| formula | symmetry | case | functional | remark | result |
|---|---|---|---|---|---|
| amorphous 2:3:1 indium-gallium-zinc oxide | - | Zn atom (neighbours O at 1.96, 1.97 and 2.06 Å; H at 1.82 Å; nearest metal Ga at 2.97 Å; 1.82 Å from the defect) at an O vacancy with one H 2.5 Å away (charge -1; as H on metal; the missing O was bonded to 2 In, 1 Ga and 1 Zn; the metals nearest to the vacant site are In at 1.6 Å, Ga at 1.7 Å, Zn at 2.3 Å, In at 2.6 Å and In at 3.5 Å) | HSE06 on r²SCAN geometries | such values missed their lab check; a learned potential made the glass; metals trap two of the electrons, and in HSE06 such forms are almost never as stable as charge +1 | C_Q (e²qQ/h) of ⁶⁷Zn 49.1 MHz; EFG tensor asymmetry 0.43 |
| LaCl3(10-10) | - | reaction La* + 3 Cl* + 2 CH3OH(g) → La vacancy + LaCl(OCH3)2(g) + 2 HCl(g) at a top La atom (originally bonded to 8 Cl), 1.96 nm² cell | HSE06-D3(BJ)//r²SCAN+rVV10 | r2SCAN+rVV10 missed its lab check on which materials etch | energy change of the overall reaction per etched atom 6.19 eV |
| reaction AlH(Me-amd)* → AlH* + Me-amd* on Al/Cu-terminated θ-CuAl2(101) | - | Me-amd: N,N'-dimethylacetamidinate | optB88-vdW//rev-vdW-DF2 | the same calculation in rev-vdW-DF2 missed its lab check | E_TS − E_IS, with the adsorbed reactant as initial state 0.85 eV |
| α-cristobalite SiO2(101) surface with 4.9 single silanol groups per nm² | - | band of the Si-O stretch of OH bonded to Si (mixed with the motion of the slab's own bonds; 2 modes per cell) at the reacting site after the step O-H* + BCl3 → O-BCl2* + HCl, 1.6 nm² cell | r²SCAN+rVV10 | such values missed their lab check in r2SCAN+rVV10; the product may have lower forms | ω_harm (lowest mode of the band) 962 cm⁻¹; harmonic wavenumber of the highest mode in the band 974 cm⁻¹; ν̃_harm (E ⊥ surface) 966 cm⁻¹; harmonic IR band position for light polarized parallel to the surface 972 cm⁻¹ |
| a shorted capacitor of polar (Pca21) Hf0.5Zr0.5O2 (111) between Ir(111) electrodes | - | 6 cation planes thick, ordered alloy, fcc Ir strained to fit the film, abrupt single-domain model, polarization counted from cubic fluorite, polarized from bottom to top, with one O vacancy just under cation plane 2 from the bottom (by its place in the cubic fluorite), on a site that is threefold in the bulk, one per 45 Å², neutral cell | PBEsol on r²SCAN+rVV10 geometries | not checked against measurements; includes a local reversal of the film's polarization; the defect may be spread over several sites | defect formation energy of the vacancy (chemical potential from O2 at 0 K, no correction applied) 4.26 eV |
| reaction of HF2⁻ with Ge(OGeH3)(GeH3)2-GeH3 in water breaking the Ge-Ge bond (cluster model of Ge under native GeOx) | - | 3 further explicit waters, etchant at 1 mol/L, direct path with no adduct | ωB97M-V/SMD//B3LYP-D4 | this method missed its lab check; ωB97M-V's barriers for Ge and SiGe are far above those from measured etch rates | gas-phase electronic component of the free-energy barrier at 25 °C 43.1 kJ/mol; solvation contribution to the Gibbs free energy of activation (implicit solvent, 25 °C) 27.3 kJ/mol; zero-point component ΔE_ZPE of the Gibbs activation energy at 25 °C -3.7 kJ/mol; thermal enthalpy contribution to the Gibbs free energy of activation at 25 °C 0.3 kJ/mol; −TΔS‡ at 25 °C 55.7 kJ/mol |
| Ga-Zn-O in the amorphous phase (Ga:Zn at. ratio 2:1) | - | Ga atom (bonded to 4 O at 1.81 to 1.91 Å), defect-free, quenched sample 8 | r2SCAN meta-GGA | such values missed their lab check; a learned potential made the glass | gallium-71 quadrupolar coupling C_Q 18.6 MHz; EFG tensor asymmetry 0.42 |
| AlAs | F-43m | recoiling Al atom, bonded to 4 As, 144-atom cell at 0 K, kicked along [1 1 0.17], 28° from pointing at a bonded neighbour, on a line that passes 0.5 Å from the Al atom 4.0 Å ahead | r²SCAN molecular dynamics | - | highest kinetic energy reached by any atom except the primary knock-on atom after a recoil of 17.2 eV 4.1 eV |
| reaction MoCp2* → Mo(cyclo[CCHCHCHCH])(Cp)* + H* on Mo/Si-terminated tetragonal MoSi2(110) | - | - | optB88-vdW//rev-vdW-DF2 | this method puts whole depositions too far uphill; an adsorbate's ring lies on the surface, and has nearly left its metal | ΔE of reaction with adsorbates at infinite separation -0.20 eV |
| cubic Cu | Fm-3m, No. 225 | Mn_Cu–Cl_Cu defect pair, 108-site supercell | r2SCAN meta-GGA | - | Mn–Cl distance in the lowest-energy configuration found 2.45 Å |
| Be-doped SiGe (F-43m, 3.7×10²⁰ cm⁻³, 1.56% of Ge sites substituted) | - | ordered alloy, periodic array of neutral dopants, at the undoped r2SCAN lattice, no spin-orbit coupling | TASK on r²SCAN geometries | not checked against measurements | rigid-band Fermi energy measured downward from the valence band edge of the dopant-free host at matched hole density 0.329 eV; D(E_F) for rigid bands of the pure host at matched hole density 3.6e+21 per eV per cm³ |
| AlF2_ads → AlF_ads + F_ads on aluminum-terminated Ni2Al3(10-11) | - | - | RPBE//rev-vdW-DF2 | this method puts whole depositions too far uphill | ΔE of reaction with adsorbates at infinite separation -0.39 eV |